DFT (PBE) gives an atomically thin sheet of Ga₂SeS (remark: doubtful) an ionization energy of 6.13 eV.
HSE06@PBE gives an atomically thin sheet of Sb₂Se₂Te an ionization energy of 5.73 eV.
hybrid DFT (HSE06) gives an atomically thin sheet of antimony oxybromide an ionization energy of 7.26 eV.
DFT (r2SCAN) gives an atomically thin sheet of gallium telluride an ionization energy of 5.52 eV.
HSE06@PBE predicts that an atomically thin sheet of tungsten disulfide (+2% in-plane uniaxial strain perpendicular to the shortest lattice vector) has an ionization energy of 5.91 eV.
DFT (PBE) predicts that an atomically thin sheet of molybdenum tungsten sulfide MoWS₄ (+1.5% in-plane uniaxial strain perpendicular to the shortest lattice vector) has an ionization energy of 5.81 eV.
DFT (PBE) gives a sheet of SnS (-1.5% biaxial strain in its plane) an ionization energy of 4.56 eV.
hybrid DFT (HSE06) gives a sheet of CrCl3 an ionization energy of 8.23 eV.
DFT (PBE) predicts that a sheet of MoO3 (+2.25% biaxial strain in its plane) has an ionization energy of 8.62 eV.
DFT (LDA) predicts that an atomically thin sheet of molybdenum ditelluride has an ionization energy of 5.07 eV.
DFT (LDA) predicts that a sheet of PbSnO2 (remark: doubtful) has an ionization energy of 5.75 eV.
r²SCAN+rVV10 gives an atomically thin sheet of In₆TeS₅ (uniaxial strain of -0.75% parallel to the shortest primitive vector) (remark: doubtful) an ionization energy of 6.59 eV.
rSCAN predicts that an atomically thin sheet of Sn₂S₃Se (remark: doubtful) has an ionization energy of 6.59 eV.
LAK gives an atomically thin sheet of aluminum monoselenide an ionization energy of 5.33 eV.
DFT (PBEsol) predicts that an atomically thin sheet of hafnium diselenide (+2.4% in-plane uniaxial strain perpendicular to the shortest lattice vector, other dimensions fixed) has an ionization energy of 5.52 eV.
DFT (PBE) gives an atomically thin sheet of In₂Sb₂S₃Te₂Se (remark: doubtful) an ionization energy of 4.99 eV.